- cubic cobalt (Co) in Fm$\bar{3}$m, #225, ISPIN = 1: DFT (LDA) density of states within about 0.4 eV of the Fermi energy 2.036 states/eV per atom, energy relative to the ferromagnetically initialized state 103.0 meV per Co atom
- MoHfSe5 in Pm, at 2.5 GPa: DFT-PBEsol density of states within about 0.4 eV of the Fermi energy 0.424 states/eV per atom
- rhombohedral HfZr$_2$NbO$_8$ in R$\bar{3}$m, #166, external pressure of 2.5 GPa: r²SCAN+rVV10 (remark: doubtful) density of states within about 0.4 eV of the Fermi energy 0.321 states/eV per atom
- trigonal Ga$_3$B$_3$N$_4$As$_2$ in P3m1, #156: optB88-vdW density of states within about 0.4 eV of the Fermi energy 0.258 states/eV per atom
- orthorhombic Zr$_3$TiN$_2$ in Imma, #74, ordered, space group Imm2: WC density of states within about 0.4 eV of the Fermi energy 0.536 states/eV per atom
- Ba2LaCu3O7 in Pmmm: DFT-PBEsol (remark: doubtful) density of states within about 0.4 eV of the Fermi energy 0.355 states/eV per atom
- cubic Pt$_3$Ga$_7$ in Im$\bar{3}$m, #229: DFT-PBE (remark: doubtful) density of states within about 0.4 eV of the Fermi energy 0.289 states/eV per atom
- Al2B4N5As in Amm2: r²SCAN+rVV10 (remark: doubtful) density of states within about 0.4 eV of the Fermi energy 0.139 states/eV per atom
- orthorhombic TiRuIr$_2$O$_8$ in Cmm2, #35: PW91 density of states within about 0.4 eV of the Fermi energy 0.493 states/eV per atom
- monoclinic HfTi$_3$Si$_4$ in Pm, #6, shear strain of +2.25% between the [100] and [010] directions: LAK density of states within about 0.4 eV of the Fermi energy 0.333 states/eV per atom
- cubic Li$_4$CoF$_7$ in F$\bar{4}$3m, #216: LDA+U (remark: doubtful: the cell's symmetry or starting geometry may have kept it from a lower structure) density of states within about 0.4 eV of the Fermi energy 0.319 states/eV per atom, spin polarization near the Fermi level -100 %
- monoclinic Hf$_2$CN in C2, #5, +2.25% isotropic strain within the (001) plane: DFT-PBE density of states within about 0.4 eV of the Fermi energy 0.238 states/eV per atom, energy relative to the unstrained structure 19.45 meV atom⁻¹, mean in-plane stress σ$_∥$ (positive = tensile) 11.29 GPa